{"compound": "net deposition reaction 2RuCl4(g) + 14SiH2I2(g) = Ru2Si3(s) + 7SiI4(g) + 4SiCl2(g) + 14H2(g)", "method": "optB88-vdW//rev-vdW-DF2", "remark": "this method missed its lab check, putting depositions too far uphill", "electronic reaction energy [eV]": -7.43, "reaction free energy with each gas at 1 bar (200 °C) [eV]": -11.75, "reaction free energy with each gas at 1 bar (300 °C) [eV]": -12.53, "reaction free energy with each gas at 1 bar (400 °C) [eV]": -13.33}
{"compound": "reaction of gaseous NbCl5 with 13/2 SiH2I2(g) to give solid NbSi2, 5/4 SiCl4(g), 13/4 SiI4(g) and 13/2 H2(g)", "method": "optB88-vdW//rev-vdW-DF2", "remark": "this method missed its lab check, putting depositions too far uphill", "electronic reaction energy [eV]": -1.84, "reaction free energy with each gas at 1 bar (200 °C) [eV]": -3.04, "reaction free energy with each gas at 1 bar (300 °C) [eV]": -3.24, "reaction free energy with each gas at 1 bar (400 °C) [eV]": -3.46}
{"compound": "process that consumes TaF5(g) and 5 AlI3(g) and evolves 5 AlFI2(g) and 5/2 I2(g) per atom of solid tantalum deposited", "method": "rev-vdW-DF2", "remark": "this method missed its lab check, putting depositions too far uphill", "electronic reaction energy [eV]": 3.75, "reaction free energy with each gas at 1 bar (200 °C) [eV]": 2.62, "reaction free energy with each gas at 1 bar (300 °C) [eV]": 2.40, "reaction free energy with each gas at 1 bar (400 °C) [eV]": 2.17}
{"compound": "reaction 3 Mo(CO)6(g) + SiH3N(CH3)2(g) → Mo3Si(s) + CH3NCH2(g) + 18 CO(g) + 2 H2(g)", "method": "rev-vdW-DF2", "remark": "this method missed its lab check, putting depositions too far uphill", "electronic reaction energy [eV]": 15.28, "reaction free energy with each gas at 1 bar (200 °C) [eV]": 2.66, "reaction free energy with each gas at 1 bar (300 °C) [eV]": 0.28, "reaction free energy with each gas at 1 bar (400 °C) [eV]": -2.06}
{"compound": "reaction Rh(hfac)(CO)2(g) + 5/4 O2(g) → Rh(s) + CF3CHO(g) + 3/2 CF2O(g) + 1/2 CO2(g) + 3 CO(g)", "system": "hfac: hexafluoroacetylacetonate", "method": "r²SCAN+rVV10//rev-vdW-DF2", "remark": "this method missed its lab check, putting depositions too far uphill", "electronic reaction energy [eV]": -1.58, "reaction free energy with each gas at 1 bar (200 °C) [eV]": -4.76, "reaction free energy with each gas at 1 bar (300 °C) [eV]": -5.37, "reaction free energy with each gas at 1 bar (400 °C) [eV]": -5.97}
{"compound": "reaction 3/2 Mo3Si(s) + MoF6(g) → 11/2 Mo(s) + 3/2 SiF4(g)", "method": "r²SCAN+rVV10//rev-vdW-DF2", "remark": "this method missed its lab check, putting depositions too far uphill", "electronic reaction energy [eV]": -4.44, "reaction free energy with each gas at 1 bar (200 °C) [eV]": -4.76, "reaction free energy with each gas at 1 bar (300 °C) [eV]": -4.83, "reaction free energy with each gas at 1 bar (400 °C) [eV]": -4.90}
{"compound": "reaction 3 IrCp(CO)2(g) + 5/3 Si3H8(g) → Ir3Si5(s) + 3 CpH(g) + 6 CO(g) + 31/6 H2(g)", "method": "optB88-vdW//rev-vdW-DF2", "remark": "this method missed its lab check, putting depositions too far uphill", "electronic reaction energy [eV]": -2.16, "reaction free energy with each gas at 1 bar (200 °C) [eV]": -7.86, "reaction free energy with each gas at 1 bar (300 °C) [eV]": -8.96, "reaction free energy with each gas at 1 bar (400 °C) [eV]": -10.05}
{"compound": "reaction 2 NiSi(s) + Si2H6(g) → 2 NiSi2(s) + 3 H2(g)", "method": "optB88-vdW//rev-vdW-DF2", "remark": "not checked against measurements", "electronic reaction energy [eV]": -0.30, "reaction free energy with each gas at 1 bar (200 °C) [eV]": -1.30, "reaction free energy with each gas at 1 bar (300 °C) [eV]": -1.49, "reaction free energy with each gas at 1 bar (400 °C) [eV]": -1.68}